PBEsol predicts that Cu₄Pt₂Ba (space group I4/mmm, No. 139) has an electronic DOS in a window of about ±0.2 eV centered on the Fermi energy of 0.393 states/eV per atom, a Hill shear modulus of 45.96 GPa, a polycrystalline Young's modulus (Hill) of 123.5 GPa, a C11 of 186.3 GPa, a C12 of 121.9 GPa and a C13 of 80.59 GPa.

rSCAN gives Sn₃Cu₂ (space group P3̄m1, No. 164) a formation energy of 0.17 eV/atom.

PBEsol gives PdSrCl₆ (space group R3̄, No. 148) a theoretical direct band gap of 1.308 eV.

HSE06 gives WV₄Ta (space group F4̄3m, No. 216) an electronic DOS in a window of about ±0.2 eV centered on the Fermi energy of 0.206 states/eV per atom, a Hill shear modulus of 99.16 GPa, a polycrystalline Young's modulus (Hill) of 262.6 GPa, a C11 of 380.3 GPa, a C12 of 182.4 GPa and a C44 of 99.32 GPa.

OFR2 gives AgAuTi₄ (space group Cmmm, No. 65) an atomic volume of 16.7 Å³ per atom.

PBEsol gives In₂CdSiO₆ (space group R3̄, No. 148) an atomic volume of 11.4 Å³ per atom.

r2SCAN predicts that ordered Mg₀.₅Zn₀.₅PbSe₂ (space group P4̄2m, No. 111) has an atomic volume of 31.4 Å³ per atom.

MGGAC gives Ca₃SbBr₃ (space group Pm3̄m, No. 221) a directional harmonic mean hole mass ⟨1/m_h*⟩⁻¹ of 0.442 m_0.